DFT results

Compound	System	Method	Remark	Ionization energy from the bulk VBM at the surface with the higher vacuum level [eV]	Ionization energy from the bulk VBM at the surface with the lower vacuum level [eV]
a free-standing (110) film of 6 cation layers cut from tetragonal (P42/nmc) ZrO2	indexed on a 3.6 × 3.6 × 5.2 Å cell, with 1 HCl taken up on each face per 26 Å² cell	one-shot HSE06 on r2SCAN+rVV10 orbitals and geometries	this method missed its lab check; it may have no barrier to the lower form; sensitive to the arrangement of H; only metastable; the k-mesh can miss a band edge	8.63	8.50